{"formula": "V5Se2", "sg": "I4/mmm", "xc": "HSE12", "near-Fermi-level density of states (DOS, window half-width ≈ 0.2 eV) [states/eV per atom]": 0.561}
{"formula": "LiSmPd2P2", "sg": "P-3m1", "case": "under uniaxial strain of -2.4% in the [1-100] direction", "xc": "GGA-PBEsol", "near-Fermi-level density of states (DOS, window half-width ≈ 0.2 eV) [states/eV per atom]": 1.665, "spin polarization near the Fermi level [%]": 71.01, "maximum spin magnetic moment on a single atom [Bohr magnetons]": 5.312, "strain energy per atom [meV atom⁻¹]": 3.759, "uniaxial normal stress (compression negative) [GPa]": -3.122}
{"formula": "PtN2O2", "sg": "R-3m", "xc": "r²SCAN+D3(BJ)", "E_f [eV atom⁻¹]": -0.33}
{"formula": "Mg2HfGa", "sg": "P4/mmm", "xc": "HSE06 hybrid DFT", "E_f [eV atom⁻¹]": -0.18}